First-principles data

RPBE//rev-vdW-DF2 run on Ru(10-15) with adsorbed CH3CH2CHC (remark: the same calculation in rev-vdW-DF2 missed its lab check) finished: reaction energy of formation from gaseous CH4 and gaseous H2 = 3.63 eV
transition-state theory on optB88-vdW//r2SCAN+rVV10 (no better than guessing on published processes) run on clean tungsten (110) versus OH-terminated amorphous SiO2 (4.1 OH/nm²), initial uptake of bis(cyclopentadienyl)dimethylhafnium with no inhibitor, at 10 Pa precursor (remark: r2SCAN+rVV10 missed its lab check on sticking probabilities; first steps on ideal surfaces, not a film's selectivity; one patch of a glass that a learned potential made; the slab has a lower form; this approach missed its lab check on selectivity; uptake on W(110) may be too high) finished: log10[uptake rate on W(110) / uptake rate on SiO2] at 150 °C = 0.0, log10[uptake rate on W(110) / uptake rate on SiO2] at 250 °C = 0.0, log10[uptake rate on W(110) / uptake rate on SiO2] at 350 °C = 0.0
PBE0-D3(BJ)/SMD//B3LYP-D4 with no outer waters run on aqueous conversion of [Ce(SO4)2(H2O)5] (distorted capped square antiprismatic, singlet, ligand bound by 4 sulfuryl O) to [Ce(SO4)2(H2O)6] (capped square antiprismatic, singlet, ligand bound by 3 sulfuryl O), balanced by liquid water; ligand, in any protonation state: sulfate (remark: not checked against measurements) finished: ΔG° at 25 °C = 4.6 kJ mol⁻¹
ωB97M(2)//PBE0-D3(BJ) run on gas-phase reaction SiH4 → SiH3 + H finished: bond dissociation enthalpy at 298 K = 386.2 kJ mol⁻¹
HSE06-D3//r2SCAN+rVV10 run on HfF4 bound to hydroxylated α-Al2O3(0001), areal density of bridging OH 15.3/nm², undissociated, 0.73 molecules/nm² (remark: not checked against measurements) finished: adsorption energy, defined as E(adsorbate/surface) − E(surface) − E(free adsorbate) = -2.49 eV
rev-vdW-DF2 run on SiH2CH3* → CH3* + SiH2* on Si-terminated IrSi(011) (b < a < c) (remark: this method missed its lab check) finished: E_a from the adsorbed reactant = 0.86 eV
RPA@PBEsol//r2SCAN+rVV10 run on H2S adsorbed on a free monolayer of WS2, coverage 0.72 per nm², intact (remark: not checked against measurements) finished: adsorption energy, defined as E(adsorbate/surface) − E(surface) − E(free adsorbate) = -0.12 eV
harmonic transition-state theory on rev-vdW-DF2 run on the reaction Al(N(CH3)2)I2* → Al(N(CH3)2)I* + I* on Al-terminated γ-TiAl(110) (remark: this method missed its lab check on barriers) finished: lg(k_fwd/s⁻¹) at 200 °C = 12.0, lg(k_fwd/s⁻¹) at 300 °C = 12.0, lg(k_fwd/s⁻¹) at 400 °C = 12.1, log10 of the reverse rate constant in s⁻¹ at 300 °C, per site at unit coverages = 11.4, log10 of the reactive sticking coefficient at 300 °C = 0.0
r2SCAN meta-GGA run on tetragonal Cu-Al compound CuAl2 (I4/mcm, no. 140), B-on-Cu substitution finished: defect relaxation volume (192-site supercell) = -7.9 Å^3, nearest defect atom–Cu distance = 2.27 Å, Q_Bader(B), defect atom = -2.16 e
optB88-vdW//r2SCAN+rVV10 run on bare Cu(111) slab, reaction Ru(EtCp)(NC4H4) → Ru(EtCp)* + NC4H4* (Ru(EtCp)(NC4H4) = (ethylcyclopentadienyl)(pyrrolyl)ruthenium), A = 0.88 nm² per cell (remark: r2SCAN+rVV10 missed its lab check on barriers) finished: transition-state energy referenced to the reactants at infinite separation = -0.17 eV
r2SCAN+rVV10 run on defective α-AlF3(01-12) surface with one AlF3 added as an ad-unit, reaction Al* + 3 F* + 2 Hhfac(g) → AlF(hfac)2(g) + 2 HF(g) at the added Al atom (originally bonded to 5 F), surface area of 1.92 nm² per cell (remark: this method missed its lab check on which materials etch) finished: ΔE_rxn per atom removed (overall reaction) = 2.44 eV
r2SCAN on HSE06 geometries run on 3C-SiC (F-43m), O on C's site, 3C polytype, charge +1, spin 1/2, about Td symmetry, nucleus: Si with 4 C at 1.87 to 1.89 Å, 3.09 Å from the atom with the most spin, mean of 12 alike (remark: the cell is far too small for this state; the isotropic part lacks core polarization) finished: ²⁹Si Fermi contact term = -2.04 MHz, silicon-29 dipolar hyperfine coupling constant (A∥ − A_iso)/2 = -0.72 MHz
harmonic transition-state theory on r2SCAN+rVV10//rev-vdW-DF2 run on Mo(C6H6)(CO)2(ads) → Mo(C6H6)(CO)(ads) + CO(ads) on Mo(110) (remark: the same calculation in rev-vdW-DF2 missed its lab check on barriers; close to its periodic image, so may depend on the cell's size; the saddle has no imaginary mode on a rigid slab; the barrier may be too low, as DFT didn't follow the whole path) finished: log10 of the reverse rate constant in s⁻¹ at 300 °C, per site at unit coverages = 5.0
r2SCAN+rVV10 run on vacancy-compensated Mg-doped Pca2₁ HfO2, Mg on 3.12% of cation sites and vacancies on 1.56% of O sites, (001) film, biaxial strain ε = +3%, one quasi-random cation arrangement in a Hf31MgO63 cell finished: crystallographic density = 9.851 g/cm^3, effective polar optical phonon frequency = 271 cm^-1
HSE06 ΔSCF on r2SCAN geometries run on a-In-Ga-O (cation ratio In:Ga = 1:1), O atom (neighbours Ga at 1.89 Å (which has 4 O), Ga at 2.09 Å (5 O), In at 2.16 Å (6 O), In at 2.21 Å (5 O)), non-defective cell, melt-quench realization 3 (remark: not checked against measurements; a learned potential made the glass) finished: O 1s core-level shift (CLS) from the mean O binding energy in the pristine film = 0.42 eV
B3LYP-D4/C-PCM with no outer waters run on aqueous [Si(C2HO4)(OH)3(H2O)], trigonal bipyramidal, singlet, ligand bound by 1 carboxyl O, protonated at carboxyl O; ligand, in any protonation state: oxalate finished: highest normal-mode frequency (harmonic) = 3818 cm^-1
DFT-LDA run on layered hexagonal Al0.67Sc0.33N (layers constrained to be planar) doped with 6.25% Ca on the cation sublattice and charge-compensated by 2.08% vacancies on the N sublattice, zero stress, one Al29Sc16Ca3N47 special quasirandom structure (SQS) (remark: not checked against measurements) finished: lattice parameter a = 3.463 Å, c = 4.254 Å
B2GP-PLYP-D3(BJ)//ωB97X-D3(BJ) run on gas-phase ion-pair formation e⁻ + NMe2Pr → nPr⁺ (rearranged) + NMe2⁻ + e⁻, parent molecule: N,N-dimethylpropylamine (remark: not checked against measurements) finished: E_th (thermochemical, 0 K) = 9.93 eV
HISS run on HfZrO4 (Pc), Cu on Hf's site, net spin 4 μB at charge +1 and 3 μB at charge 0 (remark: one charge is never the lowest (negative U); the same atoms are lower as another defect; the spin is unsure) finished: ΔQ (+1/0) = 3.10 amu^½ Å, largest single-atom relaxation between charge states +1 and 0 = 0.16 Å
ωB97M-V//ωB97X-D3(BJ) run on gaseous C3F8, name: octafluoropropane finished: ΔE_relax (cation, neutral geometry → cation geometry) = -1.16 eV
PBEsol on HSE06 geometries run on wurtzite gallium nitride, nearest-neighbor B_Ga–V_Ga pair, charge -2, spin 1/2, about C1 symmetry, nucleus: Ga with 4 N at 1.94 to 2.00 Å, 3.25 Å from the atom with the most spin finished: ⁶⁹Ga quadrupole coupling constant = -6.88 MHz, Voronoi spin population of the atom = -0.001 electrons
r2SCAN + Kubo-Greenwood on PBEsol geometries run on non-crystalline Rh35Si65, liquid-quenched, without atomic vibrations (remark: this method missed its lab check on glasses; such Si-rich glasses come out far too low; a learned potential made the glass) finished: residual resistivity = 289 μΩ-cm
r2SCAN+rVV10 run on clean Si0.75Ge0.25(001)-(2×1) strained to Si (−1.0%), reaction GeH4(g) → GeH3* + H* (dissociative adsorption) at the two atoms of one dimer (bare Ge and bare Ge), A = 2.36 nm² per surface cell (remark: one random arrangement of the alloy) finished: ZPE contribution to the surface reaction barrier E_a, referenced to the adsorbed reactant = -0.05 eV, ZPE(TS) − ZPE(separated reactants) = -0.02 eV, ZPE contribution to the adsorption energy of the precursor state before reaction = 0.02 eV, ZPE(product) − ZPE(separated reactants) = 0.04 eV
DD-r2SCAN run on ZB indium phosphide, V_In, total magnetization (μB): 1 for q = 0, 2 for q = -1, metastable minimum for q = 0 (remark: the same atoms are lower as another defect; may be a broken-symmetry spin state; the spin is unsure; such values missed their lab check) finished: effective vibrational quantum ħΩ at charge 0 along the generalized coordinate Q between charge states 0 and -1 = 11 meV, lattice relaxation energy in charge state -1, starting from the relaxed structure of charge state 0 = 0.32 eV, mean number of phonons emitted (Huang–Rhys factor) on relaxing in charge state -1 from the charge 0 geometry = 25, effective vibrational quantum ħΩ at charge -1 along the generalized coordinate Q between charge states 0 and -1 = 12 meV, emission bandwidth at 0 K for electron capture by a center of charge 0 = 0.11 eV
HISS run on an O vacancy with added N near the interface of amorphous Al2O3 on bixbyite In2O3(001), 0.0 Å into the bixbyite In2O3 from interface 1 (remark: one site in one model; shallow levels aren't counted; includes a wider rearrangement of the stack) finished: lowest-energy charge state when the Fermi level lies at the valence band edge of bixbyite In2O3 = 3 e, ground-state defect charge q for ε_F at the conduction-band minimum of In2O3 (bixbyite) = -1 e
CCSD(T)//ωB97X-D3(BJ) run on gas-phase dissociative ionization e⁻ + SiMe3(nPr) → SiMe2(nPr)⁺ + CH3 + 2 e⁻ (remark: not checked against measurements) finished: E_th (thermochemical, 0 K) = 10.02 eV
HSE06 on r2SCAN+rVV10 geometries run on wurtzite AlN with Zn on 12.5% of the cation sites and Hf on 12.5% of the cation sites, stress-free, one quasi-random Al36Zn6Hf6N48 cell, lowest unconstrained path found for polarization reversal in 48 formula units (remark: not checked against measurements) finished: energy barrier for polarization reversal = 66.8 meV per formula unit
RPBE run on Al diffusion along the coincidence interface of Cu(111) with C-terminated 3C-SiC(-1-1-1), periodic interface cell with 13:9 surface cells, 13.9° between the lattices, SiC strain -1.4% × -1.4% (remark: the same calculation in r2SCAN missed its lab check; an idealized interface) finished: activation energy for diffusion along [-101] (including any defect formation energy) = 0.87 eV, activation energy for diffusion along [1-21] (including any defect formation energy) = 0.87 eV, minimum activation energy over directions, referenced to bulk diffusion = -0.76 eV, Q_gb,min − Q_bulk + E_seg = -1.03 eV
rev-vdW-DF2 run on the reaction Zn(acac)* → Zn* + acac* on Ni(111), acac: acetylacetonate (remark: this method puts whole depositions too far uphill) finished: energy of reaction with all species adsorbed separately = 0.05 eV
DFT-LDA run on antipolar orthorhombic (Pbca) HfO2 with La on 6.25% of the cation sites, Gd on 6.25% of the cation sites and compensating vacancies on 3.12% of the O sites, stress-free, one quasi-random Hf28La2Gd2O62 cell (remark: not checked against measurements) finished: smallest pseudocubic lattice constant = 5.061 Å, pseudocubic lattice parameter b_pc, with a_pc ≤ b_pc ≤ c_pc = 5.070 Å, longest pseudocubic axis = 5.187 Å
r2SCAN meta-GGA run on amorphous 1:1:2 indium-gallium-zinc oxide, O atom (bonded to 1 In and 2 Zn at 1.92 to 2.02 Å), non-defective cell, melt-quench realization 5 (remark: such values missed their lab check; a learned potential made the glass) finished: C_Q(¹⁷O) = 4.00 MHz, asymmetry parameter of the nuclear quadrupole interaction = 0.47
r2SCAN ΔSCF run on a-In-Ga-O (cation ratio In:Ga = 1:5), O atom (of those within 4 Å) whose 1s level changes most at an O vacancy holding one H (charge -1; with two electrons trapped on metals) (remark: not checked against measurements; a learned potential made the glass; some sites include a lasting rearrangement of the glass; most sites are probably less stable than at charge +1) finished: 1σ of the O 1s CLS (N = 6 sites) = 0.47 eV